{"compound": "a-InGaZnO4 (cooling rate 3 K/ps)", "system": "O atom (bonded to 4 In; 3.49 Å from the defect) at interstitial H (charge -1; as a hydroxyl; nearest metals Zn at 2.3 Å, Zn at 2.6 Å, Zn at 2.6 Å, In at 2.7 Å and Zn at 2.9 Å)", "method": "DFT-r2SCAN", "remark": "such values missed their lab check; a learned potential made the glass; metals trap two of the electrons, and in HSE06 such forms are almost never as stable as charge +1; includes a lasting rearrangement of the glass", "nuclear quadrupole coupling constant C_Q of ¹⁷O [MHz]": 2.77, "EFG tensor asymmetry": 0.70}
{"compound": "Si2H6(a) + Cl(a) → SiH3SiH2(a) + HCl(a) on Mo3Si(110) (Si-terminated)", "method": "harmonic transition-state theory on r2SCAN+rVV10//rev-vdW-DF2", "remark": "the same calculation in rev-vdW-DF2 missed its lab check on barriers; an adsorbate has partly split", "log10(kf/s⁻¹) at 200 °C, per site at unit coverages": 8.6, "log10(kf/s⁻¹) at 300 °C, per site at unit coverages": 9.3, "log10(kf/s⁻¹) at 400 °C, per site at unit coverages": 9.9, "log10 of the backward rate constant in site⁻¹ s⁻¹ at 300 °C and unit coverages": 12.1}
{"compound": "rutile cell of 8 TiO2 formula units with substitution of 1 Sc for Ti and 1 F for O", "system": "lowest-energy config. found, stress = 0, s.g. Imm2, ideal-rutile axes a ≤ b", "method": "DFT (LDA)", "remark": "not checked against measurements; undoped rutile TiO2 comes out much too soft; includes local shifts around the defects", "mean polar off-centring of titanium along the a axis [Å]": 0.032, "average polar displacement of Ti along b [Å]": 0.032, "mean Ti polar displacement along the c axis [Å]": 0.000, "formal-charge ionic polarization [μC/cm2]": 6.9}
{"compound": "the gas-phase reaction GaH2I → GaH2 + I", "method": "CCSD(T)//PBE0-D3(BJ)", "remark": "not checked against measurements", "DH_298 (bond dissociation enthalpy) [kJ/mol]": 321.1}
{"compound": "vacant O site in amorphous In–Ga–Zn oxide (In:Ga:Zn = 3:1:1)", "system": "N = 168 atoms, sample 7", "method": "HSE06 (relaxed in HSE06)", "remark": "a learned potential made the glass; not checked against measurements; the RPA puts such levels lower in energy", "(+2/0) charge transition level below the conduction band minimum, between the most stable site of each charge state [eV]": -0.33}
{"compound": "zincblende indium(III) arsenide", "space_group": "F-43m", "system": "As vacancy, q = +1, without phonon-carrier scattering", "method": "PBEsol (partly with r2SCAN force constants) + T-matrix and Boltzmann transport", "remark": "the same calculation in r2SCAN missed its lab check on dopants that give free carriers; the defect's scattering is probably a little low; the host's gap nearly or wholly closes in this functional; a lower structure may have been missed; this charge state may not be the stable one", "defect density threshold for 10% suppression of κph at T = 300 K [per cm³]": 1.4e+18, "defect density threshold for 50% suppression of κph at T = 300 K [per cm³]": 3.1e+19}
{"compound": "(110)-oriented silicon with hydrogen surface termination outside the reaction site", "system": "band of the scissor of SiH2 bonded to Cl and Si (one mode per cell) at the reacting site before the step SiH2Cl* → SiH* + HCl(g) (at two bonded surface atoms (Si-SiH2Cl and Si-H)), computational cell 1.3 nm² in area", "method": "DFT-PBEsol", "harmonic frequency [cm-1]": 866}
{"compound": "SiBr2Cl2 adsorbed on the Si-terminated (10-11) surface of hexagonal MoSi2", "method": "detailed balance with unit sticking on optB88-vdW//rev-vdW-DF2", "remark": "the same calculation in rev-vdW-DF2 missed its lab check on binding energies", "log10(k_des/s⁻¹) at 200 °C": 11.0, "log10(k_des/s⁻¹) at 300 °C": 11.9, "log10(k_des/s⁻¹) at 400 °C": 12.6}
{"compound": "clean Mo(110)", "system": "inhibitor layer of CF3C2H4SH (bound by CF3C2H4SH → C3H4SF3* + ½ H2), 1.54 nm² of surface per supercell", "method": "r2SCAN+rVV10", "remark": "this method missed its lab check on layers' densities and losses; its electronic state is in doubt", "reaction energy per additional molecule on increasing the coverage from 3.9 to 4.6 nm⁻² [eV]": -2.63, "reaction energy per additional molecule on increasing the coverage from 4.6 to 5.2 nm⁻² [eV]": -1.71, "reaction energy per additional molecule on increasing the coverage from 5.2 to 5.9 nm⁻² [eV]": -1.69, "reaction energy per additional molecule on increasing the coverage from 5.9 to 6.5 nm⁻² [eV]": 1.39}
{"compound": "the gas-phase reaction GeCpMe3 → GeMe3 + Cp", "method": "a collision-limit estimate on r2SCAN-D4//PBE0-D3(BJ)", "remark": "not checked against measurements", "maximum possible log10 k∞ at 200 °C, k∞ in s⁻¹": -8.2, "maximum possible log10 k∞ at 300 °C, k∞ in s⁻¹": -3.3, "maximum possible log10 k∞ at 400 °C, k∞ in s⁻¹": 0.1}
{"compound": "dissociative electron capture by gaseous BH2I to give BHI + H⁻", "method": "r2SCAN-D4//ωB97X-D3(BJ)", "remark": "not checked against measurements", "thermodynamic threshold energy at 0 K [eV]": 3.51}
{"compound": "a-HfO2 with an OH site density of 6.7 sites/nm²", "system": "reaction O-H* + HfCp(NMe2)3 → O-Hf(C5H5)(NMe2)2* + HNMe2 (HfCp(NMe2)3 = (cyclopentadienyl)tris(dimethylamido)hafnium) at a full inhibitor layer of acetylacetone (enol) (bound by Hacac + OH* → C5H7O2* + H2O; 3.3 per nm²), less one molecule per cell,, 1.19 nm² supercell, gas pressure 10 Pa", "method": "transition-state theory on HSE06-D3(BJ)//r2SCAN+rVV10", "remark": "not checked against measurements; a surface atom is drawn up, over an unknown barrier; an unconfirmed saddle; one patch of a glass that a learned potential made; with estimated vibrations", "kB T² d ln k/dT for the reaction from the adsorbed state at 250 °C [eV]": 1.54, "log10 of the first-order rate constant for reaction of the adsorbed species, in s⁻¹, at 250 °C": -4.3, "log10 of the backward rate constant (s⁻¹) at 250 °C": 11.1, "log10 of the reactive uptake coefficient at 250 °C": -16.8}
{"compound": "reaction [Ru(C2O4)(H2O)4]⁺(aq) ⇌ [Ru(C2O4)(OH)(H2O)3](aq) + H⁺(aq)", "system": "ligand, in any protonation state: oxalate", "method": "PBE0-D3(BJ)/SMD//B3LYP-D4 with no outer waters and a literature proton hydration energy", "remark": "the same calculation in ωB97M-V/SMD missed its lab check; the method's mean absolute error on like measurements is 4.1 log units", "acid dissociation exponent at 25 °C": 0.4}
{"compound": "polar orthorhombic (Pca21) HfO2 with Mg on 3.12% of the cation sites and compensating vacancies on 1.56% of the O sites", "system": "(111) film at -1% biaxial strain, one quasi-random Hf31MgO63 cell", "method": "DFT (LDA)", "remark": "not checked against measurements", "calculated band-gap energy (counting any defect levels) [eV]": 3.7}
{"compound": "Cl/Ge(001)-(2×1), Cl-covered everywhere but the reaction site", "system": "reaction GaCl3(g) → GaCl2* + Cl* (dissociative adsorption) at the two atoms of one dimer (bare Ge and bare Ge), slab model with a 2.56 nm² lateral cell", "method": "RPBE//r2SCAN+rVV10", "remark": "r2SCAN+rVV10 missed its lab check on barriers; a higher saddle may lie on the way; a lower path may exist; the saddle covers only a later part of the step", "activation energy relative to the initial point of the path [eV]": -0.01, "transition state energy with respect to the isolated reactants [eV]": -0.40, "reverse barrier [eV]": 0.14}
{"compound": "gaseous TaFCl2", "system": "name: dichlorofluorotantalum", "method": "ωB97M-V without VV10//ωB97X-D3(BJ)", "remark": "not checked against measurements; a ground state's spin is unsure; spin-contaminated", "average static electronic dipole polarizability [Å³]": 11.0}